At the AM05 level, CoScBC (Pm, monoclinic) (Pm-ordered, unlike-pair fraction 33%) (remark: doubtful: it includes the strain energy of another functional's geometry) shows an energy relative to the Pmm2 order of -15.09 meV/atom.
At the DFT (r2SCAN) level, Pt2Co2GeSi3 (Pm) shows a density of 10.21 g/cm³, a mean distance to the nearest neighbour of 2.321 Å, a lattice constant a of 5.315 Å, a lattice constant b of 3.413 Å, a lattice constant c of 5.958 Å and a β of the conventional cell of 90.14 °.